DFT results

Pt2Al3 (P-3m1), substitutional gallium impurity at the aluminum site (Ga_{Al}) (11-fold site), 1 out of 18
functional: PW91
density of states within about 0.4 eV of the Fermi energy: 0.192 states/eV per atom

GaSb, (110) film, around 11 angstroms thick, outermost antimony swapped out for arsenic
functional: GGA-PBE
ionization potential: 4.6 eV

In3NAs2(11-20) surface (P3m1), film 6.0 angstroms in thickness
functional: GGA-PBE
calculated min. direct gap: 0.636 eV

NbMo2S6 (Cm)
functional: PBE+D3(BJ)
E_form: -1.1 eV per atom